Calculated properties

bare, unpassivated (100) TiN, surface Ti atom (bonded to 5 N, and to F of the adsorbate; 0.1 Å below the adsorbate-free surface's top heavy atom; one of 2 alike) beside intact adsorbed CF2, coverage 0.86 per nm² by r2SCAN ΔSCF on r2SCAN+rVV10 geometries (remark: its lab check passed, but had no case like this; its calibration, in a metal, may not carry over) -> Ti 2p3/2 binding energy (referenced to the Fermi level, calibrated to one measured line) 454.78 eV
OH/H-terminated GaAs(110) (one OH on each top-layer Ga, one H on each top-layer As), Ti atom (in Cl3Ti; bonded to 3 Cl, and to O of the surface) of the adsorbed product of the step O-H* + TiCl4 → O-TiCl3* + HCl, coverage 0.74 per nm² by HSE06 ΔSCF on r2SCAN+rVV10 geometries (remark: its lab check passed, but had no case like this; the surface is metastable, as it has a lower form; its calibration, in a metal, may not carry over; the product may have lower forms; less sure, as electrons probably drifted into a level that the hole pulls down; less sure for a transition metal in a compound) -> Ti 2p3/2 BE (vs. E_vac of the adsorbate-free surface, one-point calibration to experiment) 462.27 eV